Simulation summary

Task: estimate the HSE06 ΔSCF on r²SCAN geometries result for the N_C–B_C pair in diamond (C) (charge 0, atom: N with 3 C at 1.53 Å and 1 B at 1.60 Å, part of the defect) (remark: such values missed their lab check).
Answer: N 1s core-level binding energy shift relative to substitutional N on the C site in charge state +1 -1.82 eV

Task: estimate the RPBE ΔSCF on r²SCAN+rVV10 geometries result for an N atom (bonded to N, and to Ru of the surface) of intact adsorbed N2O on Ru(0001)-(2×2) with 0.25 ML of O in hcp sites (adsorbed at an areal density of 0.99/nm²) (remark: not checked against measurements; at best metastable, as a reacted form is lower).
Answer: N 1s XPS chemical shift referenced to N bonded to N in gas-phase N₂O, with the work function of the surface without adsorbate added -2.93 eV

Task: estimate the HSE06 ΔSCF on r²SCAN+rVV10 geometries result for an N atom (in C6H4N3; bonded to N and C, and to Zr of the surface) of reacted benzotriazole (split into C6H4N3 (on Zr) and H (on O)) on hydroxylated monoclinic ZrO₂(-111) surface (4.5 bridging OH/nm²) (adsorbed at an areal density of 0.75/nm²) (remark: not checked against measurements; other products may be lower).
Answer: core-level N 1s binding-energy shift (relative to N bonded to N and C in gaseous benzotriazole) -1.08 eV

Q: What does HSE06 ΔSCF on r²SCAN geometries give for the V_N–Mg_Si pair in β-Si₃N₄ (charge +1, on the N site with 3 Si at 1.73 Å, atom: N with 2 Si at 1.65 to 1.66 Å and 1 Mg at 1.90 Å, 1.9 Å from the defect) (remark: such values missed their lab check)?
A: The N 1s XPS chemical shift vs. the equivalent site in the defect-free crystal is -1.26 eV and the ΔE_B(N 1s) relative to the perfect-crystal N site average is -1.16 eV.

Task: estimate the HSE06 ΔSCF on r²SCAN geometries result for the Nᵢ–Si_Hf pair in monoclinic HfO₂ (charge -1, on the O site with 4 Hf at 2.14 to 2.25 Å, atom: N with 1 O at 1.45 Å, 1 Si at 1.76 Å and 2 Hf at 2.22 to 2.57 Å, part of the defect) (remark: such values missed their lab check).
Answer: N 1s core-level binding energy shift relative to substitutional N on the O site in charge state -1 2.65 eV

Task: estimate the r²SCAN ΔSCF on HSE06 geometries result for an N atom (bonded to 1 H at 1.03 Å and 3 Si at 1.80 to 1.83 Å; bonded to the added H; 1.9 Å into the amorphous Si4O5N2 from the interface) at interstitial H (charge +1; 1.7 Å into the amorphous Si4O5N2 from the interface) in a stack of Si₄O₅N₂-on-silicon system with (001) substrate orientation (remark: atoms' shifts narrowly missed their lab check; one small model of the interface).
Answer: E_B(N 1s, with defect) − E_B(N 1s, same atom without defect) 2.88 eV

Task: estimate the r²SCAN ΔSCF on r²SCAN+rVV10 geometries result for an N atom (bonded to 2 C and Sn; one of 2 alike) of intact adsorbed Sn(NMe2)4 on clean Mo(110) surface (adsorbed at an areal density of 0.89/nm²) (remark: not checked against measurements; at best metastable, as a reacted form is lower).
Answer: N 1s core-electron binding energy shift (ΔCEBE) relative to N attached to 2 C and one Sn in gaseous TDMASn, corrected by adding the work function of the surface without adsorbates -1.10 eV, N 1s initial-state CLS (vs. N bonded to 2 C and Sn in gas-phase TDMASn, adsorbate-free surface work function added) 0.69 eV and final-state (screening) part of the N 1s shift (relative to N bonded to 2 C and Sn in gaseous Sn(NMe2)4, after adding the adsorbate-free surface's work function) -1.79 eV

Task: estimate the r²SCAN ΔSCF on r²SCAN+rVV10 geometries result for an N atom (in C6H18HfN3; bonded to 2 C and Hf; one of 3 alike) of the adsorbed product of the step Si-H* + Hf(NMe2)4 → Si-Hf(NMe2)3* + HNMe2 on Si₀.₅Ge₀.₅(100)-2×1 with 1 ML of H (one on every dimer atom) (adsorbed at an areal density of 0.82/nm²) (remark: not checked against measurements; one random arrangement of the alloy; the product may have lower forms).
Answer: N 1s BE shift from N attached to 2 C and one Hf in TDMAHf vapor -0.12 eV, initial-state N 1s CLS vs N bonded to 2 C and Hf in Hf(NMe2)4(g) 1.21 eV and N 1s final-state shift referenced to N bonded to 2 C and Hf in gaseous TDMAHf -1.33 eV

Task: estimate the PBEsol ΔSCF on r²SCAN+rVV10 geometries result for an N atom (bonded to H and 2 Si; donating an H bond to O) of intact adsorbed SiMe3(NHSiMe3) on 0.25 ML O(fcc)/Ir(111)-(2×2) (adsorbed at an areal density of 0.98/nm²) (remark: not checked against measurements).
Answer: core-level N 1s binding-energy shift (relative to N bonded to H and 2 Si in gaseous SiMe3(NHSiMe3), after adding the adsorbate-free surface's work function) -0.56 eV

Task: estimate the r²SCAN ΔSCF result for the V_N–V_Al pair in w-AlN (charge 0, atom: N with 3 Al at 1.78 to 1.80 Å, 2.1 Å from the defect) (remark: such values missed their lab check).
Answer: N 1s core-level shift relative to the perfect crystal -1.91 eV, initial-state contribution to the N 1s core-level shift relative to the perfect crystal -1.76 eV and final-state term of the N 1s CLS (referenced to the defect-free bulk) -0.15 eV

Q: What does r²SCAN ΔSCF on HSE06 geometries give for an N atom (bonded to 3 Si at 1.66 to 1.78 Å; 2.6 Å from the defect's centre; 4.5 Å into the amorphous Si3N4 from the interface at the Ga face (0001) of GaN) at an N vacancy (charge +1; 5.5 Å into the amorphous Si3N4 from the interface at the Ga face (0001) of GaN) in a stack of polar-oriented GaN with Si₃N₄ overlayers (remark: atoms' shifts narrowly missed their lab check; one small model of the interface)?
A: The E_B(N 1s, with defect) − E_B(N 1s, same atom without defect) is 0.03 eV.

Q: What does PBEsol ΔSCF on r²SCAN+rVV10 geometries give for an N atom (bonded to 3 Si, and to W of the surface) of intact adsorbed trisilylamine on bare W(110) (coverage 0.88 per nm²) (remark: not checked against measurements; partly dissociated, with a bond stretched by over 18%; at best metastable, as a reacted form is lower)?
A: The nitrogen 1s core-electron binding energy shift (ΔCEBE) from N bonded to 3 Si in gaseous SiH₃(NSi₂H₆), after addition of the work function of the surface without adsorbate is -1.49 eV.